Computed values

Crystal	Space group	Method	Remark	Result
MgCu2Se2	P-3m1	HISS+SOC	-	lowest optical-branch frequency at the BZ center (negative for an imaginary mode) 89.50 1/cm
ordered ScTlS0.5Se1.5	P3m1	MS2	doubtful: it includes the strain energy of another functional's geometry	enthalpy of formation -1.35 eV atom⁻¹